Simulation summary

freestanding (001)-oriented antipolar Pbca HfO2 thin film with a thickness of 6 cation layers, reference cell for hkl: 10.0 × 5.2 × 5.0 Å, adsorbate loading per face: 5 H2O per 52 Å² by r²SCAN+rVV10 (remark: not checked against measurements) → mean metal–ligand bond distance ⟨d⟩ in metal layer 1 numbered from the surface and averaged over the two faces 2.120 angstrom, mean metal–ligand bond distance ⟨d⟩ in metal layer 2 numbered from the surface and averaged over the two faces 2.131 angstrom, mean metal–ligand bond distance ⟨d⟩ in metal layer 3 numbered from the surface and averaged over the two faces 2.134 angstrom
t-Hf0.5Zr0.5O2 (110) slab in vacuum (P42/nmc, 6 cation layers), indexing cell 3.6 × 3.6 × 5.2 Å, alternate-plane Hf/Zr order, substitution per face: 1 NH for O per 26 Å² by r²SCAN+rVV10 (remark: not checked against measurements; it may have no barrier to the lower form; only metastable) → mean metal–ligand bond distance ⟨d⟩ in metal layer 1 numbered from the surface and averaged over the two faces 2.097 angstrom, mean metal–ligand bond distance ⟨d⟩ in metal layer 2 numbered from the surface and averaged over the two faces 2.141 angstrom, mean metal–ligand bond distance ⟨d⟩ in metal layer 3 numbered from the surface and averaged over the two faces 2.139 angstrom
substrate-free ZrO2 film with a thickness of 8 cation layers, cut parallel to the (111) plane of the polar Pca21 crystal, bare slab, polar direction along c by r²SCAN+rVV10 (remark: not checked against measurements) → layer-averaged bond length for cation layer 1 (layer 1 at the positive polar face) 2.111 angstrom, layer-averaged bond length for cation layer 2 (layer 1 at the positive polar face) 2.139 angstrom, layer-averaged bond length for cation layer 3 (layer 1 at the positive polar face) 2.141 angstrom, layer-averaged bond length for cation layer 4 (layer 1 at the positive polar face) 2.139 angstrom, layer-averaged bond length for cation layer 5 (layer 1 at the positive polar face) 2.138 angstrom, layer-averaged bond length for cation layer 6 (layer 1 at the positive polar face) 2.137 angstrom
I41/amd TiO2 (anatase) as a freestanding (101) slab 4 cation layers thick, lateral cell dimensions optimized, as-cut areas used, no adsorbates by r²SCAN+rVV10 (remark: not checked against measurements) → mean metal–ligand bond distance ⟨d⟩ in metal layer 1 numbered from the surface and averaged over the two faces 1.913 angstrom, mean metal–ligand bond distance ⟨d⟩ in metal layer 2 numbered from the surface and averaged over the two faces 1.937 angstrom